First-principles data

Task: estimate the vdW-DF-cx result for S substituting for Se (site 5 of 8) in TaSn2PtSe8 (space group P3m1) (1 in 32) (remark: doubtful: it includes the strain energy of another functional's geometry).
Answer: ΔE_sub -0.2 eV

Task: estimate the DFT (PBEsol) result for P substituting for S in La2SeS (space group P4/mmm) (1 of 8 replaced).
Answer: ΔE_sub 1.0 eV

Q: What does MACE-MPA-0 (machine-learned potential) give for Ge substituting for Bi in CaBiS2Cl (space group C2/m) (1 of 6 replaced)?
A: The ΔE_sub is 0.6 eV.

Q: What does SOGGA give for Ba substituting for K (8-fold site) in K2As3 (space group Fmmm) (1 of 12 replaced)?
A: The ΔE_sub is -0.8 eV.

Q: What does MACE-MPA-0 (machine-learned potential) give for Ga substituting for Ti in ScAgTiS4 (space group Imma) (1 in 4)?
A: The ΔE_sub is 2.8 eV.

Task: estimate the HSE06 hybrid DFT result for B substituting for S in NiAs-type titanium monosulfide (1 of 18 replaced).
Answer: ΔE_sub 2.7 eV

Task: estimate the DFT (PBEsol) result for Pb substituting for Ga (14-fold site) in YRuGa3 (space group Pm-3m) (1 in 18).
Answer: ΔE_sub 0.1 eV

Q: What does PET-OMat-S (machine-learned potential) give for Ti substituting for Zr (7-fold site) in Zr5Ge4 (space group P63/mcm) (1 of 20 replaced)?
A: The ΔE_sub is 0.5 eV.

Q: What does r2SCAN+D4+SOC give for Sb substituting for Se in MgCd3Se4 (space group P-43m) (1 of 16 replaced) (remark: doubtful: it includes the strain energy of another functional's geometry)?
A: The ΔE_sub is 2.8 eV.

Q: What does HSE06 hybrid DFT give for Mg substituting for Al in NiAs-type aluminum phosphide (1 of 18 replaced) (remark: doubtful: it includes the strain energy of another functional's geometry)?
A: The ΔE_sub is 0.4 eV.

Task: estimate the DFT (PBEsol) result for Lu substituting for Y in cubic Laves phase YCo2 (1 of 8 replaced).
Answer: ΔE_sub -0.2 eV

Task: estimate the WC result for Hg substituting for Ga (next to 4 As) in In2Ga2As3Sb (space group Pmm2) (1 of 8 replaced) (remark: doubtful: it includes the strain energy of another functional's geometry).
Answer: ΔE_sub 0.9 eV

Q: What does rVV10 give for Te substituting for Br (site 2 of 2) in FeZrBr6 (space group C2/m) (1 in 24)?
A: The ΔE_sub is 2.2 eV.

Task: estimate the r2SCAN+rVV10 result for Ga substituting for Pt (next to 8 Al, 1 Cu, 4 Ni and 1 Pt) in Pt2Ni3CuAl6 (space group Cm) (1 in 6).
Answer: ΔE_sub 2.6 eV

Task: estimate the HSE06 hybrid DFT result for vanadium substituting for Nb (site 2 of 2) in Ta2Nb2TiC5 (space group R3m) (1 of 8 replaced).
Answer: ΔE_sub 0.7 eV

Task: estimate the r2SCAN meta-GGA result for Cu substituting for Ca in CaTi2O4 (space group Cmcm) (1 in 6).
Answer: ΔE_sub 4.4 eV

Task: estimate the SOGGA11 result for B substituting for N in BaCo2N2 (space group I4/mcm) (1 in 12).
Answer: ΔE_sub 0.9 eV

Task: estimate the DFT-LDA result for Sr substituting for Ir in iridium pernitride (space group P21/c) (1 of 12 replaced) (remark: doubtful: it includes the strain energy of another functional's geometry).
Answer: ΔE_sub 1.3 eV

Q: What does r2SCAN meta-GGA give for Mo substituting for Zr in Zr2MnIr2NiAl2 (space group P-4m2) (1 of 8 replaced)?
A: The ΔE_sub is 1.4 eV.

Q: What does r2SCAN meta-GGA give for Cd substituting for In in Mg6PtIn2 (space group P31m) (1 of 12 replaced)?
A: The ΔE_sub is 0.2 eV.

Q: What does optB88-vdW give for Bi substituting for Cu in rhombohedral perovskite LaCuO3 (1 of 8 replaced) (remark: doubtful: it includes the strain energy of another functional's geometry)?
A: The ΔE_sub is 1.0 eV.

Task: estimate the HSE06 hybrid DFT result for Rh substituting for Cu (site 1 of 2) in famatinite-type Cu3AsSe4 (1 of 12 replaced) (remark: doubtful: it includes the strain energy of another functional's geometry).
Answer: ΔE_sub 0.9 eV

Q: What does DFT (PBEsol) give for Pt substituting for Ir (4-fold site) in La3Ir4P4 (space group Immm) (1 of 12 replaced)?
A: The ΔE_sub is 0.2 eV.

Q: What does r2SCAN+SOC give for Ga substituting for Ru in Ru2Al3 (space group I4/mmm) (1 of 18 replaced) (remark: doubtful)?
A: The ΔE_sub is 1.6 eV.

Q: What does PET-OMat-S (machine-learned potential) give for Ti substituting for vanadium in VW (space group Pm-3m) (1 of 16 replaced)?
A: The ΔE_sub is 0.4 eV.

Q: What does DFT-LDA give for Bi substituting for Sn in Y2SnTe4 (space group P-1) (1 of 5 replaced) (remark: doubtful: it includes the strain energy of another functional's geometry)?
A: The ΔE_sub is 0.5 eV.

Task: estimate the DFT (PBEsol) result for Ga substituting for Ge (5-fold site) in LaCoGe3 (space group I4mm) (1 in 15).
Answer: ΔE_sub 0.1 eV

Task: estimate the SevenNet-l3i5 (machine-learned potential) result for N substituting for O (next to 3 Sc and 1 Zn) in ScZnGaO4 (space group R3m) (1 of 16 replaced).
Answer: ΔE_sub 5.2 eV

Task: estimate the DFT (PBEsol) result for Cd substituting for Ga in BaMgGa (space group P4/nmm) (1 of 8 replaced).
Answer: ΔE_sub 0.3 eV

Task: estimate the WC result for Cd substituting for Au in purple plague (AuAl2) (space group Fm-3m) (1 in 8) (remark: doubtful: it includes the strain energy of another functional's geometry).
Answer: ΔE_sub 2.0 eV

Task: estimate the N12 result for Li substituting for Mo in hexagonal molybdenum ditelluride (1 of 8 replaced) (remark: doubtful: it includes the strain energy of another functional's geometry).
Answer: ΔE_sub 2.7 eV

Q: What does r2SCAN meta-GGA give for Li substituting for Pd (next to 3 Cd and 6 La) in LaPdCd (space group P31m) (1 of 9 replaced)?
A: The ΔE_sub is 1.9 eV.